Computed values

At the r2SCAN level, BaTm2S4 in Pnma shows a bulk modulus B of 68 GPa.